Within r2SCAN meta-GGA, the (121) surface of LaY3Sc4O12 (Pm) is found to have a γ_surf of 1.37 J/m². The (010) surface of Na3MoN3 (Cc) was studied in r2SCAN meta-GGA, where its γ_surf equals 0.68 J/m².